Simulation summary

Formula  Space group  Functional  Result
Ca1 O6 Ru2 Sr1  Imm2, #44  r2SCAN  electronic DOS in a window of about ±0.2 eV centered on the Fermi energy 0.282 states/eV per atom; DOS spin polarization near EF -99.87 %; maximum local spin moment 1.437 Bohr magnetons
N2 Nb1 Ru1  P3m1, #156  PBE  electronic DOS in a window of about ±0.2 eV centered on the Fermi energy 0.400 states/eV per atom; mean carrier speed at the Fermi energy 5.266 10⁵ m/s
Zn2LaSbO6  R-3  MACE-MPA-0 (machine-learned potential)  bulk elastic modulus 127 GPa
Mo2 Nb1 P4 Ta1  P3m1, #156  SevenNet-l3i5 (machine-learned potential)  enthalpy of formation -0.87 eV atom⁻¹